{"formula": "LiAgF2", "sg": "R-3m", "case": "-2% uniaxial strain along [1-100]", "xc": "MACE-MPA-0 (machine-learned potential)", "E_strain [meV atom⁻¹]": 1.281, "uniaxial stress σ (positive in tension) [GPa]": -1.646}